PBEsol on r2SCAN geometries predicts that magnesium replacing molybdenum (Mg_Mo) in MoP (P-6m2) (remark: not checked against measurements) has a defect formation energy of dissolved Mg, chemical potentials fixed by bulk Mg and bulk Mo of 1.77 eV.
r2SCAN+rVV10 on rescaled r2SCAN geometries predicts that the iodine interstitial (I_i) in IrO2 (P4_2/mnm) (ground-state interstitial configuration, 3 O + 1 Ir nearest neighbours of I, Ir host atoms displaced from ideal positions, μ_I from I2 gas) (remark: not checked against measurements; the small cell strains the interstitial, raising its energy) has an E_sol (no ZPE) of 8.41 eV and a zero-point-corrected dissolution energy (zero-point term from r²SCAN) of 8.44 eV.
PBEsol on r2SCAN geometries gives an extra Zr atom in amorphous MoN (relaxed from the largest voids, mean over sites) (remark: not checked against measurements; a learned potential made the glass; the glass settled further at some sites) an incorporation energy with respect to bulk Zr of -2.73 eV.
RPBE on rescaled r2SCAN geometries gives Ar at a vacancy trap on the Co sublattice of CoAl (Pm-3m) (8 Al and 6 Co around Ar, counting the energy to form the vacancy, Ar dissolved from its own gas, removed Co placed in a pure Co reservoir) (remark: not checked against measurements; run without spin, though r2SCAN would give the crystal moments) an E_sol (no ZPE) of 9.16 eV and a zero-point-corrected dissolution energy (zero-point term from r²SCAN) of 9.20 eV.